Computed values

1. amorphous SiO<sub>2</sub> with an OH coverage of 4.1 nm⁻², etch step (*O)2SiF2 + HF(g) + HF(g) → (*O)SiF3 + *OH + HF(g) (HF breaking the Si-O back bond, with a second HF as the proton's relay; once the site has reacted with 1 HF), starting geometry around one Si atom: Si-F bonds of 1.57 and 1.57 Å, Si-O bonds of 1.61 and 1.61 Å, in a cell of 1.45 nm²: r2SCAN+rVV10 (remark: this method missed its lab check on barriers; one patch of a glass that a learned potential made; one site of one small amorphous model; the surface is metastable, as it has a lower form) activation energy E<sub>a</sub>, referenced to the adsorbed state 1.27 eV, energy of the TS referenced to the separated reactants -0.01 eV, transition-state energy relative to the adsorbed products 0.94 eV
2. Si(111) covered with adsorbed hydrogen, reaction Si2H6(g) + H* → Si2H5* + H2(g) (exchange with a surface group; the molecule's Si atom gives one of its own H atoms to the leaving group, and takes the surface's) at a surface Si atom, calculated in a cell of 1.15 square nanometers: HSE06-D3(BJ)//r2SCAN+rVV10 (remark: not checked against measurements) forward barrier from the adsorbed state 2.16 eV, E(TS) − E(separated reactants) 1.84 eV, reverse energy barrier from the product state before desorption 2.37 eV, effective activation barrier E<sub>eff</sub> (maximum height of any state above any preceding state, desorption included) 2.16 eV